DFT results

At the r2SCAN+D3(BJ) level, the (110) facet of tetragonal CuGeP₂ [I4̄2d] (3.7 Å film) shows an E_surf of 1.02 J/m^2. At the vdW-DF2 level, a F substitutional on S (F(S)) (next to 3 Cd and 3 Pb) in rhombohedral Pb₂Cd₂SnS₅ [R3̄m] (1 in 20) shows a theoretical energy gap between occupied and unoccupied states of 0.000 eV. At the LDA level, the (100) facet of monoclinic MgSe₂ [C2/m] (9.2 Å film) (remark: doubtful: it includes the strain energy of another functional's geometry) shows an E_surf of 0.35 J/m^2. According to TM, the (100) facet of orthorhombic ordered PbSe₀.₅Te₀.₅ [Pmn2₁] (11.4 Å film) has an E_vac − E_VBM of 4.63 eV. At the LDA level, a neutral In vacancy (site 2 of 3) in In3Ga5P7As [Cm] (32-atom cell) shows a theoretical maximum gap around the Fermi energy of 0.514 eV and a theoretical energy gap between occupied and unoccupied states of 0.000 eV. At the rev-vdW-DF2 level, an ultrathin sheet of stibnite antimony trisulfide [Pnma] (2 layers) shows a theoretical minimum direct band gap of 1.291 eV. Measurements on bulk Sb2S3 (Pnma) find a smallest direct gap of 1.72 eV (single crystal, direct, optical absorption). At the r2SCAN+rVV10+SOC level, a neutral vacant Ge site (Va(Ge)) in triclinic Sn₂GeTe₄ [P1̄] (35-atom cell) shows a density of states N(E) averaged over approximately EF ± 0.4 eV of 0.391 states/eV per atom. According to vdW-DF-cx, a neutral N interstitial in Ti4SiN2 [Cmcm] (42-atom cell) has a density of states N(E) averaged over approximately EF ± 0.4 eV of 0.495 states/eV per atom. According to r2SCAN, Nb substituting for V in V2CrB6 [P6/mmm] (1 in 12) has a cell parameter a of 5.168 angstrom, a c-axis length of 3.061 angstrom, an average of the 12 shortest interatomic distances from the doping site of 2.348 angstrom and a volumetric strain based on volume per atom of 1.312 %. According to r2SCAN, a S substitutional on N (S(N)) (next to 3 Mo and 3 V) in trigonal V₃Mo₅N₈ [P3̄m1] (1 in 16) has a density of states N(E) averaged over approximately EF ± 0.4 eV of 0.445 states/eV per atom. At the r2SCAN level, the (010) facet of monoclinic Au₂GaTe₃ [Cc] (19.7 Å film) shows an average nearest-neighbour interatomic distance of 2.643 angstrom, a film thickness t from the outermost nuclear positions of 18.20 angstrom and a minimum atomic pair distance r_min of 2.571 angstrom. At the HISS level, the (101̄0) facet of rhombohedral Ti₂Ni₃Cu₃ [R32] (5.9 Å film) shows a work function Φ of 4.23 eV. At the PBEsol level, neutral Li at an interstitial site (Liᵢ) in trigonal ordered Ge₁.₅Si₁.₅N₄ [P3] (28-atom cell, from the pure elements) shows a ΔEf of 0.80 eV. At the r2SCAN level, a S substitutional on N (S(N)) (site 1 of 2) in monoclinic Zr₇C₃N₄ [C2/m] (1 in 12) shows a density of states N(E) averaged over approximately EF ± 0.4 eV of 0.257 states/eV per atom. According to MACE-MPA-0 (machine-learned potential), the (100) facet of monoclinic Co₂Ag₂Cu₃ [C2/m] (8.5 Å film) has an E_surf of 1.80 J/m^2. According to HSE12s, a neutral vacant Ni site (Va(Ni)) in rhombohedral CaSc₄NiO₈ [R3m] (56-atom cell) (remark: doubtful) has a theoretical maximum gap around the Fermi energy of 2.312 eV.